DFT results

* MnP-type NiGe (100) surface, 10.8 Å thin film: PBE surface energy 1.70 J/m²
* Sr2ZrSnO6 (100) surface (P4/mbm), 5.8 Å thin film: rev-vdW-DF2 (remark: doubtful: it includes the strain energy of another functional's geometry) surface energy 1.15 J/m²